Calculated properties

compound; space group; case; method; remark; result
β-Ga2O3; C2/m; Cl on O's site next to Li on Ga's site, charge 0, spin 1/2, on the Ga site with 4 O at a mean 1.84 Å and the O site with 3 Ga at a mean 1.91 Å, about C1 symmetry, nucleus: Ga with 6 O at 1.92 to 2.08 Å, 2.0 Å from the atom with the most spin; DD-PBE0 on HSE06 geometries; -; "⁶⁹Ga quadrupolar coupling constant CQ 9.26 MHz; Voronoi atomic spin population ρ -0.006 electrons"
GaN; -; substitutional indium impurity at the gallium site next to a substitutional fluorine impurity at the nitrogen site (In_Ga–F_N), charge +1, spin 1/2, about Cs symmetry, nucleus: Ga with 4 N at 1.93 to 1.99 Å, 5.23 Å from the atom with the most spin; PBEsol on HSE06 geometries; this charge is never the stable one; "⁶⁹Ga quadrupolar coupling constant CQ 12.8 MHz; Voronoi atomic spin population ρ 0.004 electrons"
monoclinic InGaZnO₄; P2/m, No. 10; zinc on the gallium site next to a substitutional tungsten impurity at the indium site (Zn_Ga–W_In), Ga and Zn ordered in rows, charge +1, spin 1/2, on the In site with 6 O at a mean 2.19 Å, about C1 symmetry, nucleus: Ga with 5 O at 1.86 to 2.12 Å, 3.64 Å from the atom with the most spin; hybrid DFT (HSE06); -; "⁶⁹Ga quadrupolar coupling constant CQ 18.7 MHz; ηQ 0.14; Voronoi atomic spin population ρ 0.003 electrons; s-projected spin magnetization within the atom's PAW sphere 0.002 electrons; Np↑ − Np↓ in the atom's PAW sphere 0.002 electrons"